Formula  Space group  System  Functional  Result
SrPtGa$_{3}$(100) slab  Cmcm, orthorhombic  12.6 Å film  r²SCAN  avg. NN distance r$_{NN}$ 2.633 Å; distance between the top and bottom atomic planes of the slab 12.44 Å; minimum interatomic distance 2.430 Å
SrMgGe(100) slab  Pnma, orthorhombic  15.5 Å film  r²SCAN  avg. NN distance r$_{NN}$ 2.895 Å; distance between the top and bottom atomic planes of the slab 14.75 Å; minimum interatomic distance 2.597 Å
PuCl3  P63/m  (0001) surface, 8.3 Å film  GGA-PBEsol  avg. NN distance r$_{NN}$ 2.700 Å; distance between the top and bottom atomic planes of the slab 9.616 Å; minimum interatomic distance 2.700 Å
Ti$_{4}$AuZnC$_{2}$(11-20) slab  P-6m2, hexagonal  6.1 Å film  r²SCAN  avg. NN distance r$_{NN}$ 2.179 Å; distance between the top and bottom atomic planes of the slab 4.734 Å; minimum interatomic distance 1.970 Å
Ti$_{4}$SnC$_{2}$P(11-20) slab  P-6m2, hexagonal  4.7 Å film  r²SCAN  avg. NN distance r$_{NN}$ 2.195 Å; distance between the top and bottom atomic planes of the slab 3.891 Å; minimum interatomic distance 1.987 Å
ScPt$_{2}$Zn$_{2}$Ga$_{2}$(0001) slab  R-3m, rhombohedral  20.7 Å film  r²SCAN  avg. NN distance r$_{NN}$ 2.574 Å; distance between the top and bottom atomic planes of the slab 19.20 Å; minimum interatomic distance 2.507 Å
HfTa2MoC3  R3m  (11-20) surface, 4.7 Å film  r²SCAN  avg. NN distance r$_{NN}$ 2.061 Å; distance between the top and bottom atomic planes of the slab 3.185 Å; minimum interatomic distance 1.971 Å
CsRb$_{4}$Br$_{5}$(110) slab  I4/mmm, tetragonal  3.5 Å film  HSE  avg. NN distance r$_{NN}$ 3.477 Å; distance between the top and bottom atomic planes of the slab 0.000 Å; minimum interatomic distance 3.447 Å
MoReS$_{4}$  C2/m, monoclinic  sheet, 1 layer  r2SCAN+D3(BJ)  avg. NN distance r$_{NN}$ 2.355 Å; z$_{max}$ − z$_{min}$ of the atomic positions 3.446 Å; a 6.458 Å; b lattice parameter 11.29 Å
LaTi$_{2}$Ga$_{4}$(101) slab  I4/mmm, tetragonal  12.7 Å film  r²SCAN  avg. NN distance r$_{NN}$ 2.687 Å; distance between the top and bottom atomic planes of the slab 10.91 Å; minimum interatomic distance 2.545 Å
PbSnSe$_{2}$(001) slab  Cmmm, orthorhombic  15.1 Å film  r²SCAN  avg. NN distance r$_{NN}$ 2.891 Å; distance between the top and bottom atomic planes of the slab 12.11 Å; minimum interatomic distance 2.802 Å
Ba$_{3}$LaO$_{4}$(010) slab  C2/m, monoclinic  7.5 Å film  r²SCAN  avg. NN distance r$_{NN}$ 2.402 Å; distance between the top and bottom atomic planes of the slab 6.237 Å; minimum interatomic distance 2.235 Å
CsAsF4  C2  (100) surface, 11.4 Å film  HSE  avg. NN distance r$_{NN}$ 2.018 Å; distance between the top and bottom atomic planes of the slab 9.948 Å; minimum interatomic distance 1.747 Å
MgZrNi$_{2}$Bi$_{2}$(110) slab  I-42d, tetragonal  10.9 Å film  r²SCAN  avg. NN distance r$_{NN}$ 2.603 Å; distance between the top and bottom atomic planes of the slab 9.244 Å; minimum interatomic distance 2.433 Å
NiWO$_{4}$(010) slab  P2$_{1}$/c, monoclinic  9.3 Å film  r²SCAN  avg. NN distance r$_{NN}$ 1.854 Å; distance between the top and bottom atomic planes of the slab 9.188 Å; minimum interatomic distance 1.772 Å
CaAl$_{2}$Se$_{4}$(100) slab  I422, tetragonal  14.9 Å film  HSE  avg. NN distance r$_{NN}$ 2.494 Å; distance between the top and bottom atomic planes of the slab 14.12 Å; minimum interatomic distance 2.383 Å